{"formula": "Zr4Te3Se", "sg": "Pm, no. 6", "xc": "mBEEF", "average volume per atom [A^3/atom]": 23.3}